Computed values

Crystal	Space group	Theory	Remark	E_mix (ref. Ga2S3 and Ga2Te3, both Cc) [meV per atom]
ordered Ga2Te2.5S0.5	P1, triclinic	LDA	doubtful: it includes the strain energy of another functional's geometry	20.78